First-principles data

Na4BaSi2Se6 (space group C2); r2SCAN+rVV10 shifted to the HSE06 gap; refractive index at 589 nm (perpendicular to the ab plane): 2.21; refractive index at 589 nm (along a): 2.33; refractive index at 589 nm (along b): 2.34
AgMgF6 (space group P-31c); r2SCAN shifted to the HSE06 gap; refractive index at 589 nm (across c): 2.21; refractive index at 589 nm (along c): 2.30
CuPt-ordered In2AsP; r2SCAN+rVV10 shifted to the HSE06 gap; refractive index at 589 nm (across c): 3.61; refractive index at 589 nm (along c): 3.60
Ge3TeSe2 (space group P3m1, trigonal); r2SCAN+rVV10 shifted to the HSE06 gap; refractive index at 589 nm (across c): 6.05; refractive index at 589 nm (along c): 5.80
K2TeS4 (space group C2/m, monoclinic); r2SCAN+rVV10 shifted to the HSE06 gap; refractive index at 589 nm (nearly perpendicular to the bc plane): 2.32; refractive index at 589 nm (along b): 3.10; refractive index at 589 nm (at 6° from c): 3.27
C10H14Br2ClN (space group P-1, triclinic); r2SCAN+rVV10 shifted to the HSE06 gap; refractive index at 589 nm (at 45° from c): 1.62; refractive index at 589 nm (at 15° from b): 1.85; refractive index at 589 nm (at 45° from a): 1.93
Ge4Te3Se (space group R3m); r2SCAN+rVV10 shifted to the HSE06 gap; refractive index at 589 nm (across c): 4.65; refractive index at 589 nm (along c): 5.15
Na4Li2SnO5 (space group I4mm, tetragonal); r2SCAN shifted to the HSE06 gap; refractive index at 589 nm (across c): 1.75; refractive index at 589 nm (along c): 1.72
stannite CuZn2InSe4; r2SCAN shifted to the HSE06 gap; refractive index at 589 nm (across c): 2.91; refractive index at 589 nm (along c): 2.87
K2BiScSe4 (space group P2/m, monoclinic); r2SCAN shifted to the HSE06 gap + SOC; refractive index at 589 nm (nearly perpendicular to the ab plane): 2.78; refractive index at 589 nm (along b): 3.50; refractive index at 589 nm (at 3° from a): 3.59
RbTcHCl6 (space group P1, triclinic); r2SCAN+rVV10 shifted to the HSE06 gap; refractive index at 589 nm (at 41° from a): 1.91; refractive index at 589 nm (at 34° from c): 2.06; refractive index at 589 nm (at 40° from b): 2.14
Sr3Cu2Cd2P4 (space group P-3m1, trigonal); r2SCAN shifted to the HSE06 gap; refractive index at 589 nm (across c): 3.88; refractive index at 589 nm (along c): 3.56
h-MgO (space group P63/mmc); r2SCAN shifted to the HSE06 gap; refractive index at 589 nm (across c): 1.66; refractive index at 589 nm (along c): 1.65; vs experimental value: MgO (Fm-3m): refractive index = 1.74 (at 589 nm); MgO (fcc, Fm-3m): refractive index = 1.736 (at 589 nm)
La2Tc2O9 (space group P-1, triclinic); r2SCAN shifted to the HSE06 gap; refractive index at 589 nm (at 35° from a): 1.45; refractive index at 589 nm (at 42° from b): 2.20; refractive index at 589 nm (at 29° from c): 2.43
Gd2TiO5 (space group P21/c, monoclinic); r2SCAN shifted to the HSE06 gap; refractive index at 589 nm (at 31° from c): 1.95; refractive index at 589 nm (at 39° from a): 2.04; refractive index at 589 nm (along b): 2.06
KLi2OsBr8 (space group P-1, triclinic); r2SCAN+rVV10 shifted to the HSE06 gap; refractive index at 589 nm (at 34° from a): 1.20; refractive index at 589 nm (at 52° from c): 1.68; refractive index at 589 nm (at 22° from b): 2.07
Ag3Sc3HfS8 (space group C2/m, monoclinic); r2SCAN shifted to the HSE06 gap; refractive index at 589 nm (nearly perpendicular to the ab plane): 2.83; refractive index at 589 nm (along b): 2.85; refractive index at 589 nm (at 3° from a): 2.96
C16H16CoN2O4 (space group P-1); r2SCAN+rVV10 shifted to the HSE06 gap; refractive index at 589 nm (at 39° from a): 1.60; refractive index at 589 nm (at 52° from b): 1.82; refractive index at 589 nm (at 49° from c): 2.06
NiV2(NH3)2O6 (space group Pnma, orthorhombic); r2SCAN+U shifted to the HSE06 gap; refractive index at 589 nm (along a): 1.83; refractive index at 589 nm (along b): 2.05; refractive index at 589 nm (along c): 1.99
LiNpNSe (space group R-3m, rhombohedral); r2SCAN shifted to the HSE06 gap; refractive index at 589 nm (across c): 3.80; refractive index at 589 nm (along c): 2.93
BaCu2(TeO3)2Cl2 (space group P21); r2SCAN shifted to the HSE06 gap; refractive index at 589 nm (along b): 1.97; refractive index at 589 nm (at 21° from c): 1.97; refractive index at 589 nm (at 29° from a): 2.00
VSb2Se4 (space group C2/m); r2SCAN+rVV10 shifted to the HSE06 gap; refractive index at 589 nm (nearly perpendicular to the ab plane): 3.28; refractive index at 589 nm (at 5° from a): 3.76; refractive index at 589 nm (along b): 4.01
Na2PSe2S (space group C2/m, monoclinic); r2SCAN+rVV10 shifted to the HSE06 gap; refractive index at 589 nm (at 6° from c): 2.13; refractive index at 589 nm (nearly perpendicular to the bc plane): 2.27; refractive index at 589 nm (along b): 2.38
K3NbS4 (space group Pnma, orthorhombic); r2SCAN+rVV10 shifted to the HSE06 gap; refractive index at 589 nm (along a): 2.21; refractive index at 589 nm (along b): 2.23; refractive index at 589 nm (along c): 2.19